{"formula": "alpha-Al2O3", "sg": "R-3c", "case": "Mg on Al's site next to interstitial H, charge +2, spin 1, about C1 symmetry, nucleus: Al with 6 O at 1.83 to 2.00 Å, 3.26 Å from the atom with the most spin", "xc": "PBEsol on HSE06 geometries", "quadrupole coupling constant C_Q(²⁷Al) [MHz]": -2.48, "Voronoi spin population of the atom [electrons]": -0.005}
{"formula": "second transition state in the aqueous cleavage of the Si-H bond of SiH(SiH3)2-H (a cluster model of silicon) by two HF", "case": "3 further explicit waters, etchant at 1 mol/L, its parts already together, associative path; at this point: Si-H breaks and H transfer", "xc": "ωB97M-V/SMD//B3LYP-D4", "Si-H WBO (bond to leaving group)": 0.42, "IAO net charge q(Si) of the central atom [e]": 0.53, "IAO charge on the leaving H [e]": -0.28}
{"formula": "monoclinic Ga2O3", "case": "sulfur substituting for oxygen, charge +2, on the O site with 3 Ga at 1.84 to 1.94 Å, atom: S with 1 O at 1.69 Å and 3 Ga at 2.25 to 2.68 Å, part of the defect", "xc": "HSE06 ΔSCF on r2SCAN geometries", "remark": "such values missed their lab check, which had only other elements", "ΔE_B(S 2p) relative to S_O (q = 0) [eV]": 3.11}
{"formula": "gas-phase ion-pair formation e⁻ + Nb(O)Me → NbMe⁺ + O⁻ + e⁻", "xc": "B2GP-PLYP-D3(BJ)//ωB97X-D3(BJ)", "remark": "not checked against measurements", "minimum energy thermochemically required for the reaction at 0 K [eV]": 13.06}
{"formula": "third transition state in the aqueous oxidation of the Ge-Si bond of Ge(OSiH3)2(SiH3)-SiH3 (a cluster model of SiGe under its native oxide) by peracetic acid", "case": "3 further explicit waters, etchant at 1 mol/L, multistep oxidation; at this point: Ge-O forms, Ge-Si breaks, O-O breaks and H transfer", "xc": "ωB97M-V/SMD//B3LYP-D4", "Ge-Si WBO (bond to leaving group)": 0.64, "IAO net charge q(Ge) of the central atom [e]": 0.73, "IAO charge on the leaving Si [e]": 0.70, "WBI of the forming Ge–O bond": 0.14}
{"formula": "3C-SiC", "sg": "No. 216", "case": "iron interstitial", "xc": "DD-RSH-CAM", "remark": "a lower state may be missing; less sure for a partly filled d or f shell; a charge may not be stable; this method missed its lab check", "transition level ε(+3/+2) measured from the VBM [eV]": 1.24, "transition level ε(+3/+2) measured down from the CBM [eV]": 1.20, "transition level ε(+2/+1) measured from the VBM [eV]": 1.45, "transition level ε(+2/+1) measured down from the CBM [eV]": 0.99, "transition level ε(+1/0) measured from the VBM [eV]": 1.60, "transition level ε(+1/0) measured down from the CBM [eV]": 0.85}
{"formula": "amorphous indium gallium zinc oxide with an atomic ratio of In:Ga:Zn = 5:1:3", "case": "In atom (bonded to 5 O; 2.47 Å from the defect) at an O vacancy holding one H (charge -1; as H on metal; the missing O was bonded to 3 In and 1 Zn; nearest metals In at 1.7 Å, Zn at 2.1 Å, In at 2.5 Å, In at 2.6 Å and In at 3.4 Å)", "xc": "HSE06 on r2SCAN geometries", "remark": "such values missed their lab check, which had only other elements; a learned potential made the glass; it may ionize in a larger cell; metals trap two of the electrons, and in HSE06 such forms are almost never as stable as charge +1", "C_Q(¹¹⁵In) [MHz]": 200}
{"formula": "(100) silicon with a 2×1 dimer reconstruction and every dimer atom singly F-terminated", "case": "etch step (*Si)2(*SiF)Si• + XeF2(g) → (*Si)2(*SiF)SiF + XeF(g) (the dangling bond taking F from XeF2), 1.18 nm² cell", "xc": "HSE06-D3(BJ)//r2SCAN+rVV10", "remark": "this method missed its lab check on barriers; no saddle was found; semilocal DFT tends to lower or remove radicals' barriers; the barrier from the intact adsorbed state is unknown", "overall energy barrier (largest increase from any state to a subsequent one, including desorption) [eV]": 0.16}
{"formula": "monoclinic InGaZnO4", "sg": "No. 10", "case": "zinc on the gallium site neighboring magnesium substituting for zinc, Ga and Zn ordered in rows, charge 0, spin 1/2, about C1 symmetry, nucleus: Zn with 4 O at 1.94 to 1.99 Å, part of the defect, 2.54 Å from the atom with the most spin", "xc": "DD-PBE0 on HSE06 geometries", "remark": "the isotropic part lacks core polarization", "a_iso(⁶⁷Zn) [MHz]": -18.8, "axial component (A∥ − A_iso)/2 of the ⁶⁷Zn hyperfine tensor [MHz]": 2.05}
{"formula": "polar orthorhombic (Pca21) ZrO2 with Sc on 6.25% of the cation sites and compensating vacancies on 1.56% of the O sites", "case": "(001) film at +1% biaxial strain, one quasi-random Zr30Sc2O63 cell", "xc": "DFT (PBEsol)", "remark": "not checked against measurements", "theoretical band-gap energy (counting any defect levels) [eV]": 3.4}
{"formula": "CoSi2(111) (bare, Si-Co-Si termination)", "case": "Zr atom (bonded to 4 N, and to 3 Co of the surface) of intact adsorbed Zr(NEtMe)4, coverage 0.91 per nm²", "xc": "RPBE ΔSCF on r2SCAN+rVV10 geometries", "remark": "its lab check passed, but had no case like this; its calibration, in a metal, may not carry over; less sure for a transition metal in a compound", "Zr 3d5/2 core-level binding energy relative to E_F (calibrated against one experimental peak) [eV]": 180.38}
{"formula": "aniline adsorbed on bare Ir(111)", "case": "coverage 0.98 per nm², intact", "xc": "r2SCAN+rVV10", "d_min(N_ads-Ir_surf) [angstrom]": 2.20, "d_min(C_ads-Ir_surf) [angstrom]": 2.15, "largest change in C–C bond distance upon adsorption [angstrom]": 0.104, "largest change in d(C–N) from the free to the adsorbed molecule [angstrom]": 0.064, "largest change in d(N–H) from the free to the adsorbed molecule [angstrom]": 0.010}
{"formula": "a regular As-As bond near the interface of Al2O3 on As-terminated In0.5Ga0.5As(001)", "case": "1.2 Å into the In0.5Ga0.5As from interface 1, the upper As-terminated (001) face of In0.5Ga0.5As against Al2O3, total charge 0, reaction: among the atoms of As-As + H2O, a step that breaks As-Al and O-H and forms As-H", "xc": "r2SCAN+rVV10", "remark": "one path at one site in one model; not checked against measurements", "reaction energy, ΔE [eV]": -0.56}
{"formula": "the aqueous cleavage of the Si-N bond of Si(NH2)2F-NHSiH3 (a cluster model of silicon nitride) by HF2⁻", "case": "3 further explicit waters, etchant at 1 mol/L, an alternative to the lowest path found, associative path", "xc": "ωB97M-V/SMD//B3LYP-D4", "remark": "this method missed its lab check; ωB97M-V's Si-N barriers are far below those from measured etch rates", "Δ‡G at 25 °C (greatest increase from the reactants or any preceding local minimum) [kJ mol⁻¹]": 67.8}
{"formula": "aqueous reaction H2O2 + H16OSi10 (SMILES O[Si]12[SiH2][SiH]3[SiH2][SiH]([SiH2][SiH]([SiH2]3)[SiH2]1)[SiH2]2) → H2O + H16O2Si10 (SMILES O[Si]12O[SiH2][SiH]3[SiH2][SiH]([SiH2][SiH]([SiH2]3)[SiH2]1)[SiH2]2)", "case": "undissociated molecules at 1 mol/L in pure water, no explicit solvent", "xc": "ωB97M-V/SMD//B3LYP-D4", "remark": "checked against only a few measurements", "G(products) − G(reactants) at 25 °C [kJ mol⁻¹]": -499.2, "E_el(products) − E_el(reactants) [kJ mol⁻¹]": -513.9}
{"formula": "the reaction cyclo[CH2CH2CH2CHCHCH]* → chd* + H* on Ru(0001)", "case": "chd: 1,3-cyclohexadiene", "xc": "rev-vdW-DF2", "remark": "this method missed its lab check", "reaction barrier measured from the adsorbed reactant [eV]": 0.46}